MoOBrCl3 [P1, no. 1] was studied in rev-vdW-DF2, where its E_mix (ref. MoOBr4 and MoOCl4, both I4) equals 1.584 meV atom⁻¹.
MoOBr3Cl [P1, no. 1] was studied in r2SCAN+rVV10, where its E_mix (ref. MoOBr4 and MoOCl4, both I4) equals 1.683 meV atom⁻¹.